zinc blende ZnO co-doped with 4.17% Li and 4.17% Sc on the cation sites, cell and ions relaxed to zero stress, single Zn44Li2Sc2O48 SQS cell | DFT (r2SCAN) (remark: not checked against measurements) | lattice parameter a: 4.559 angstrom
Ca-doped wurtzite ZnO with Ca on 25% of cation sites, (0001) layer biaxially strained by -2%, one Zn36Ca12O48 quasirandom cell, no configurational averaging | DFT (LDA) (remark: not checked against measurements) | lattice parameter a: 3.257 angstrom | cell parameter c: 5.310 angstrom
ferroelectric orthorhombic HfO2 (space group Pca21) with 1.56% of the anion sites occupied by S, Hf32O63S cell at its equilibrium lattice parameters | hybrid DFT (HSE06) (remark: not checked against measurements) | lattice parameter a: 5.262 angstrom | b: 5.054 angstrom | cell parameter c: 5.070 angstrom
Cd-doped wurtzite ZnS with Cd on 4.17% of cation sites, cell and ions relaxed to zero stress, single Zn46Cd2S48 SQS cell | r2SCAN+rVV10 (remark: not checked against measurements) | lattice parameter a: 3.805 angstrom | cell parameter c: 6.247 angstrom
polar orthorhombic (Pca21) Hf0.75Zr0.25O2 with Ti on 6.25% of the cation sites, stress-free, one quasi-random Hf23Zr7Ti2O64 cell | hybrid DFT (HSE06) (remark: not checked against measurements) | lattice parameter a: 5.253 angstrom | b: 5.020 angstrom | cell parameter c: 5.054 angstrom
rutile TiO2 supercell (16 formula units) with 3 Ta and 1 Li substituting for Ti atoms, lowest-energy configuration found, relaxed to zero stress, space group Cm, parent rutile axes with a ≤ b | DFT (LDA) (remark: not checked against measurements; the rutile cell can't hold a distortion that may lower it) | lattice parameter a: 4.594 angstrom | lattice constant b: 4.594 angstrom | unit-cell edge length c: 2.940 angstrom | V per formula unit: 31.02 Å³
layered hexagonal (held flat) GaN with Mg on 8.33% of the cation sites and Hf on 8.33% of the cation sites, clamped to the wurtzite phase's (0001) plane at -2% biaxial strain, one quasi-random Ga40Mg4Hf4N48 cell | DFT (r2SCAN) (remark: not checked against measurements) | lattice parameter a: 3.171 angstrom | cell parameter c: 5.264 angstrom
rock-salt MgO supercell with 2 of its 16 Mg atoms replaced by Zn, one quasi-random cell, stress-free, space group Fmmm, pseudocubic axes a ≤ b ≤ c | DFT (LDA) (remark: not checked against measurements) | lattice parameter a: 4.169 angstrom | lattice constant b: 4.169 angstrom | unit-cell edge length c: 4.169 angstrom | V per formula unit: 18.11 Å³
layered hexagonal phase of AlN containing lithium at 4.17% and tantalum at 4.17% of the cation sites, constrained to stay flat, cell and ions relaxed to zero stress, single Al44Li2Ta2N48 SQS cell | DFT-PBEsol (remark: not checked against measurements) | lattice parameter a: 3.318 angstrom | cell parameter c: 4.171 angstrom
Al-doped layered hexagonal ZnO with charge-compensating cation vacancies (Al on 4.17%, vacancies on 2.08% of cation sites), layers held flat, cell and ions relaxed to zero stress, single Zn45Al2O48 SQS cell | r2SCAN+rVV10 | lattice parameter a: 3.404 angstrom | cell parameter c: 4.425 angstrom
BaTiO3-based perovskite alloy with 2 Na on the Ba sublattice and 2 Ta on the Ti sublattice per 8 formula units, stress-free SQS, one configuration, sp. gr. Cm, pseudocubic c ≥ b ≥ a | DFT (LDA) (remark: not checked against measurements) | lattice parameter a: 3.935 angstrom | lattice constant b: 3.935 angstrom | unit-cell edge length c: 3.972 angstrom | V per formula unit: 61.49 Å³ | average bond angle at anions shared by neighboring octahedra: 174.1 deg | maximum lattice angle deviation from 90°: 0.2 deg
layered hexagonal (held flat) Al0.75Sc0.25N with As on 8.33% of the anion sites, stress-free, one quasi-random Al36Sc12N44As4 cell | DFT (r2SCAN) (remark: not checked against measurements) | lattice parameter a: 3.454 angstrom | cell parameter c: 4.458 angstrom
Be/Si co-doped rocksalt AlN with 25% Be and 25% Si on the cation sites, cell and ions relaxed to zero stress, single Al24Be12Si12N48 SQS cell | DFT-PBEsol (remark: not checked against measurements) | lattice parameter a: 3.960 angstrom
zinc blende ZnO co-doped with 8.33% Na and 8.33% Al on the cation sites, cell and ions relaxed to zero stress, single Zn40Na4Al4O48 SQS cell | DFT (r2SCAN) (remark: not checked against measurements) | lattice parameter a: 4.562 angstrom
layered hexagonal phase of GaN containing zinc at 16.7% and hafnium at 16.7% of the cation sites, constrained to stay flat, on a wurtzite-phase (0001) template at -2% epitaxial strain, single quasirandom Ga32Zn8Hf8N48 supercell | r2SCAN+rVV10 (remark: not checked against measurements) | lattice parameter a: 3.193 angstrom | cell parameter c: 5.252 angstrom
superlattice of alternating rutile TiO2 and ZrO2 layers in the (101) orientation, 1 cation layers alternating with 3, unstressed Pc phase, parent rutile axes | DFT-PBEsol (remark: not checked against measurements) | lattice parameter a: 4.791 angstrom | lattice constant b: 4.802 angstrom | unit-cell edge length c: 3.172 angstrom | V per formula unit: 36.49 Å³ | maximum lattice angle deviation from 90°: 0.3 deg